{"formula": "alpha-LiNH2", "xc": "r²SCAN", "formation energy from the elements [eV/atom]": -0.56, "measured": "formation enthalpy -43.5 kcal/mol (298 K)"}
{"formula": "Ti2NbIn", "sg": "P4_2/mmc", "xc": "r²SCAN+rVV10", "net magnetization [μB per atom]": 0.00}
{"formula": "FeB-type ThSi", "xc": "GGA-PBEsol", "ω_log [meV]": 15.1, "London penetration depth λL in the clean limit [nm]": 80, "coherence length ξ of the defect-free superconductor [nm]": 1004, "twice the first moment of the Eliashberg function α²F(ω) [meV²]": 186}
{"formula": "KPHF5", "sg": "P4/nmm", "xc": "HSE", "calculated min. direct gap [eV]": 9.18}
{"formula": "LiAlSi", "sg": "F-43m", "xc": "r²SCAN", "formation energy from the elements [eV/atom]": -0.25}
{"formula": "purple plague (AuAl2)", "xc": "PBEsol, Reuss's bound at 300 K", "PBEsol Reuss bulk modulus KR at 300 K [GPa]": 109.8}
{"formula": "ScOI", "sg": "P2_1/c", "xc": "PBEsol, on the structure from r²SCAN+D4", "PBEsol high-frequency dielectric constant": 5.03}
{"formula": "CaPbO2", "sg": "C2/c", "xc": "r²SCAN", "net magnetization [μB per atom]": 0.00}